Q: What does DFT (r2SCAN) give for orthorhombic K3NaGe2Si2 (space group Pnma)?
A: The net magnetization is 0.00 Bohr magnetons per atom.

Task: estimate the r2SCAN+rVV10 result for tetragonal potassium manganese antimonide (KMnSb) (space group P4/nmm).
Answer: net magnetization 0.00 Bohr magnetons per atom